Calculated properties

[DFT-PBE] Hf2ZrSnO8 [Pm]: average distance from Zr to its 4 nearest neighbors = 2.061 Å, average distance from Sn to its 4 nearest neighbors = 2.058 Å
[DFT (r2SCAN)] HfZr3O8 [I-42m, #121] (remark: doubtful): average distance from Zr to its 4 nearest neighbors = 2.078 Å
[DFT-PBEsol] ZrPbSi3Ge5 [Imm2, #44]: average distance from Zr to its 4 nearest neighbors = 2.656 Å
[DFT (r2SCAN)] ZrGeHf4O12 [I222, #23]: average distance from Zr to its 4 nearest neighbors = 1.959 Å